Calculated properties

1. Co6NiPtSi8 [R3]: r²SCAN (remark: doubtful: it includes the strain energy of another functional's geometry) mixing enthalpy with respect to R3 Co3PtSi4 and R3 Co3NiSi4 1.836 meV atom⁻¹